HfIr (P4/mmm) | HSE06 | electronic density of states near the Fermi level (within about 0.2 eV) 0.550 states/eV per atom | avg. Fermi velocity v<sub>F</sub> 6.008 10⁵ m/s
CuAgMnSiTe<sub>4</sub> (I-4) | PBEsol | electronic density of states near the Fermi level (within about 0.2 eV) 0.132 states/eV per atom | electron spin polarization in an energy window around E<sub>F</sub> -6.26 % | highest spin moment of any atom 4.199 Bohr magnetons
SrAu<sub>3</sub> (R-3m) | r2SCAN+D4 | electronic density of states near the Fermi level (within about 0.2 eV) 0.277 states/eV per atom | avg. Fermi velocity v<sub>F</sub> 8.171 10⁵ m/s
TaNb<sub>3</sub>Se<sub>2</sub> (P4mm), ε<sub>biax</sub> = -3% in the (001) plane | rVV10 | electronic density of states near the Fermi level (within about 0.2 eV) 0.774 states/eV per atom | strain energy E<sub>s</sub> 33.44 meV/atom | average in-plane stress (tensile positive) -9.001 GPa